Simulation summary

Y₃CuNi₂ (P4/mmm, no. 123) by PBEsol => stiffness matrix element C33 147.0 GPa, stiffness matrix element C44 35.03 GPa, Poisson's ratio (Hill) 0.313, longitudinal acoustic velocity (polycrystalline average) 4.609 km/s, shear sound speed (polycrystalline) 2.405 km/s, θD from the mean sound velocity 299.9 K
CsAs (Cmcm) by LDA => electronic DOS in a window of about ±0.2 eV centered on the Fermi energy 0.452 states/eV per atom
CaMgCu (P4/nmm, no. 129) by r2SCAN => volume per atom 23 Å^3/atom
SrMoO3 (C2/m) by r2SCAN => electronic DOS in a window of about ±0.4 eV centered on the Fermi energy 0.380 states/eV per atom
Rb2Na4Ag2S3O (Pm) by r2SCAN+D3(BJ) (remark: doubtful: it includes the strain energy of another functional's geometry) => formation energy -1.0 eV atom⁻¹
TiIrAg2 (P4/mmm) by PBEsol => volume per atom 16 Å^3/atom
Be₂ZnCdTe₄ (Pc, no. 7) by PBEsol => compression modulus 52 GPa
InAuSb₂ (Pmm2, no. 25) by PBEsol => mass density 9.458 g cm⁻³, mean NN distance 2.843 Å, unit-cell parameter a 5.513 Å, lattice parameter b 5.523 Å, lattice parameter c 3.202 Å, mean distance between the gold site and the 6 closest atoms 2.928 Å
Ru₄Ni₂Al₃Ga₃ (I4/mmm, no. 139) by PET-OMat-S (machine-learned potential) => formation energy -0.5 eV atom⁻¹
AuIn2 (Fm-3m), +1.6% uniaxial strain along [111] by AM05 (remark: without LO-TO splitting) => highest phonon wavenumber at q = 0 (without LO–TO splitting) 132 cm⁻¹
NaCd2GaSe4 (Pmn21) by HSE06 => formation energy -0.9 eV atom⁻¹
Fe3GaAl2 (P4/mmm), -2.4% biaxial strain in the (001) plane by AM05 => electronic DOS in a window of about ±0.2 eV centered on the Fermi energy 1.101 states/eV per atom, spin polarization near the Fermi level -71.09 %, maximum spin magnetic moment on a single atom 0.777 μB, strain energy 6.609 meV/atom, average in-plane normal stress (+ tensile, − compressive) -7.019 GPa
Cs4TlF5 (I4) by r2SCAN => calculated energy band gap 5.2 eV
Mg2Hg3Te5 (I-4m2) by r2SCAN0 => calculated energy band gap 1.8 eV
AgInSn2 (P4/mmm) by PET-MAD-S 1.6 (machine-learned potential) => compression modulus 47 GPa
CsInCl₃ (R-3, no. 148) by r2SCAN+D3(BJ)-ATM => formation energy -1.8 eV atom⁻¹